Computed values

zinc blende boron monophosphide, Se dopant on a P site, 1 in every 27 substituted | PBEsol (remark: doubtful) | substitution energy: 2.19 eV
monoclinic ordered Hf0.5Ti0.5O2 (P2/c, No. 13), (001) surface plane, 10.2-Å-thick slab | r2SCAN+D3(BJ)-ATM | electron affinity: 3.91 eV
monoclinic CoNiB2 (C2/m, No. 12) | PBEsol | density of states within about 0.2 eV of the Fermi level: 0.478 states/eV per atom
orthorhombic Li2VAlO4 (Pmmn, No. 59), neutral vanadium-on-Li antisite defect, periodic cell with 32 atoms | r2SCAN+rVV10 | net spin moment of the cell: 10 μB | largest spin moment on one atom: 1.738 μB
hexagonal PbCdTe2 (P63mc, No. 186), atomically thin sheet, thickness 1 layer | HSE06 | theoretical smallest direct gap: 0.342 eV
monoclinic ordered W0.75Mo0.25Ge0.25Si1.75 (Pm, No. 6), neutral vacant Si site (site 6 of 7), supercell size: 24 atoms, reference: pure elements | r2SCAN | formation energy: 2.88 eV
corundum-type diindium trioxide (R-3c, No. 167), (0001) surface plane, 9.8-Å-thick slab | revPBE | electron affinity: 4.61 eV [experiment: In2O3 (Ia-3): electron affinity = 4.45 eV]
rock salt NaCl | PBE+D3(BJ) | mean electronic relative permittivity: 2.547 | long-wavelength refractive index (mean over directions): 1.596 | birefringence (extraordinary less ordinary index): 0.000 [experiment: electronic permittivity = 2.25 (NaCl structure, square of refractive index), refractive index = 1.5 (at 2500 nm)]